{"compound": "HfSe", "space_group": "P6₃/mmc", "method": "DFT (r2SCAN)", "volume [Å³/atom]": 19.1}